crystal; space group; case; theory; remark; principal ¹⁴N hyperfine value (smallest in size) [MHz]; principal ¹⁴N hyperfine value (middle in size) [MHz]; principal ¹⁴N hyperfine value (largest in size) [MHz]; core-polarization part of the isotropic ¹⁴N hyperfine coupling [MHz]
monoclinic hafnium oxide; P2₁/c; Sn_{Hf}-Nᵢ, charge +2, spin 1/2, about C1 symmetry, nucleus: N with 2 O at 1.34 to 1.37 Å and 4 Hf at 2.38 to 2.94 Å, part of the defect and with the most spin; HSE06; -; 1.22; 3.00; 129; -41.8
h-boron nitride; -; O_{N}-Si_{B}, at the measured lattice, charge -1, spin 1/2, about C1 symmetry, nucleus: N with 3 B at 1.42 to 1.52 Å, 3.12 Å from the atom with the most spin; HSE06; this charge is never the stable one; 8.35; 8.40; 12.2; -0.83
2H-aluminum nitride; -; C_{N}-Sc_{Al}, charge 0, spin 1/2, about C3v symmetry, nucleus: N with 4 Al at 1.88 to 1.90 Å, 3.16 Å from the atom with the most spin, mean of 6 alike; HSE06; -; -0.20; -0.50; -0.55; 0.01
rock salt magnesium oxide; -; N_{O}-Ti_{Mg}, charge 0, spin 1/2, about C4v symmetry, nucleus: N with 1 Ti at 1.89 Å and 5 Mg at 2.12 to 2.16 Å, part of the defect, 1.89 Å from the atom with the most spin; HSE06; -; -2.25; -4.09; -4.09; 2.01